First-principles data

Crystal, Symmetry, System, Functional, Remark, Result
YTiNO2, I212121, -, PBEsol+DMFT, -, largest lasting moment of a d shell in the paramagnet 0.011 μB; largest instantaneous moment of a d shell 1.258 μB
InVAsF6, #143, same cell size and shape as VInSbF6, PBEsol+DMFT, -, largest lasting moment of a d shell in the paramagnet 2.973 μB; largest instantaneous moment of a d shell 3.005 μB
ZnCo2ZrHf, #5, -, PBEsol+DMFT, -, largest lasting moment of a d shell in the paramagnet 0.150 μB; largest instantaneous moment of a d shell 1.419 μB; mass enhancement of the quasiparticles 1.192
Zn2RuY3, #123, -, PBEsol+DMFT, -, largest lasting moment of a d shell in the paramagnet 0.077 μB; largest instantaneous moment of a d shell 1.448 μB; mass enhancement of the quasiparticles 1.024
HgVBr4, #12, -, PBEsol+DMFT, not the ground state, largest lasting moment of a d shell in the paramagnet 2.997 μB; largest instantaneous moment of a d shell 3.099 μB
Ti2TaN3, #186, -, PBEsol+DMFT, -, largest lasting moment of a d shell in the paramagnet 0.077 μB; largest instantaneous moment of a d shell 1.374 μB; mass enhancement of the quasiparticles 1.104
MoP, Cmcm, -, PBEsol+DMFT, -, largest lasting moment of a d shell in the paramagnet 0.118 μB; largest instantaneous moment of a d shell 1.736 μB; mass enhancement of the quasiparticles 1.102
FePt2Ir, #47, -, PBEsol+DMFT, not the ground state, largest lasting moment of a d shell in the paramagnet 2.475 μB; largest instantaneous moment of a d shell 2.757 μB
Mo3N, #167, same cell size and shape as Ti3N, PBEsol+DMFT, -, largest lasting moment of a d shell in the paramagnet 0.094 μB; largest instantaneous moment of a d shell 1.783 μB; mass enhancement of the quasiparticles 1.148
SnMnSrSb, #63, -, PBEsol+DMFT, -, largest lasting moment of a d shell in the paramagnet 3.541 μB; largest instantaneous moment of a d shell 3.661 μB
LiVZr, #129, pressurized to 2.5 GPa, PBEsol+DMFT, -, largest lasting moment of a d shell in the paramagnet 0.257 μB; largest instantaneous moment of a d shell 1.907 μB; mass enhancement of the quasiparticles 1.157
V4ZnGeC2, P-6m2, -, PBEsol+DMFT, -, largest lasting moment of a d shell in the paramagnet 0.163 μB; largest instantaneous moment of a d shell 1.818 μB; mass enhancement of the quasiparticles 1.219
Sn3AuNi4, #123, -, PBEsol+DMFT, -, largest lasting moment of a d shell in the paramagnet 0.040 μB; largest instantaneous moment of a d shell 0.927 μB; mass enhancement of the quasiparticles 1.223
TiMg2O4, #164, -, PBEsol+DMFT, -, largest lasting moment of a d shell in the paramagnet 0.000 μB; largest instantaneous moment of a d shell 1.223 μB
ZnPtCoZr, #216, same cell size and shape as ZrCoNiZn, PBEsol+DMFT, -, largest lasting moment of a d shell in the paramagnet 0.566 μB; largest instantaneous moment of a d shell 1.455 μB; mass enhancement of the quasiparticles 1.850
V3S2, #139, -, PBEsol+DMFT, -, largest lasting moment of a d shell in the paramagnet 0.194 μB; largest instantaneous moment of a d shell 1.846 μB; mass enhancement of the quasiparticles 1.266